Calculated properties

PBEsol run on ordered In0.5Al0.5S(010) surface [Ima2], film thickness 18.0 Å finished: ionization potential (IP) = 5.07 eV